First-principles data

At the r2SCAN-D4//ωB97X-D3(BJ) level, gaseous Ni(N(CH3)2)Cl (remark: the singlet is spin-contaminated, so the true gap may be twice this) shows a singlet–triplet gap (ES − ET) of 35.0 kJ mol⁻¹.
According to r2SCAN-D4//ωB97X-D3(BJ), gaseous RhF3 has a singlet–triplet gap (ES − ET) of 60.9 kJ mol⁻¹.
At the PBE0-D3(BJ)//ωB97X-D3(BJ) level, gaseous Ni(acac)(CH3) (acac: acetylacetonate) (remark: the singlet is spin-contaminated, so the true gap may be twice this) shows a singlet–triplet gap (ES − ET) of 31.7 kJ mol⁻¹.
According to PW6B95-D3(BJ)//ωB97X-D3(BJ), gaseous Ni(Me-amd)I (Me-amd: N,N'-dimethylacetamidinate) (remark: the singlet is spin-contaminated, so the true gap may be twice this) has a singlet–triplet gap (ES − ET) of 31.5 kJ mol⁻¹.
At the ωB97M-V//ωB97X-D3(BJ) level, gaseous Ni(tmeda)(C2H5)Cl (tmeda: tetramethylethylenediamine) (remark: a ground state's spin is unsure) shows a singlet–triplet gap (ES − ET) of 5.0 kJ mol⁻¹.
At the r2SCAN-D4//ωB97X-D3(BJ) level, gaseous ReCl4I (remark: the singlet is spin-contaminated, so the true gap may be twice this; strong spin-orbit coupling is left out) shows a singlet–triplet gap (ES − ET) of 33.0 kJ mol⁻¹.
At the PBE0-D3(BJ)//ωB97X-D3(BJ) level, gaseous Ni(SiCl3)Cp (remark: a ground state's spin is unsure) shows a singlet–triplet gap (ES − ET) of 8.9 kJ mol⁻¹.
At the PBE0-D3(BJ)//ωB97X-D3(BJ) level, gaseous Mo(HCOO)Br3 (remark: the singlet is spin-contaminated, so the true gap may be twice this) shows a singlet–triplet gap (ES − ET) of 36.4 kJ mol⁻¹.
According to PBE0-D3(BJ)//ωB97X-D3(BJ), gaseous Rh(CH3C(O)O)Cl2 has a singlet–triplet gap (ES − ET) of 26.8 kJ mol⁻¹.